formula & space group & method & theoretical band gap [eV] \\
\hline
YScGa2O4Se2 & I4mm & HISS & 2.49 \\